DFT results

Crystal & Symmetry & System & Functional & Magnetic moment per atom [μ_B/atom] \\
\hline
ScFeGe & P-62m & - & DFT-r2SCAN & 0.90 \\
RuRhCo₂ & C2/m, monoclinic & biaxial ε∥ = -1%, (100) plane & DFT-PBE & 0.71 \\